First-principles data

Crystal, Case, Functional, Remark, Internuclear distance of the chlorine-sulfur bond [Å], Length of the Cl-Ni bond to the substrate [Å], Height relative to the topmost heavy atom of the surface before adsorption [Å]
bare Pnma-NiSi(010) (shortest cell edge along b), "Cl atom (bonded to S, and to Ni of the surface; one of 2 alike) of intact adsorbed SOCl2, at a coverage of 0.89/nm²", r2SCAN+rVV10, "the thin slab distorts; the surface is metastable, as it has a lower form; at best metastable, as a reacted form is lower", 2.41, 2.26, 2.3